1. polar orthorhombic Hf$_{0.5}$Zr$_{0.5}$O$_{2}$ (space group 29) with cation-site Pr at 12.5% and compensating O vacancies on 3.12% of the O sublattice, zero pressure, one Hf$_{14}$Zr$_{14}$Pr$_{4}$O$_{62}$ SQS: r2SCAN+rVV10 mean Pr charge state from Bader partitioning, positive for electron loss 2.22 e, mean Hf charge state from Bader partitioning, positive for electron loss 2.72 e, mean Zr charge state from Bader partitioning, positive for electron loss 2.68 e, mean O charge state from Bader partitioning, positive for electron loss -1.36 e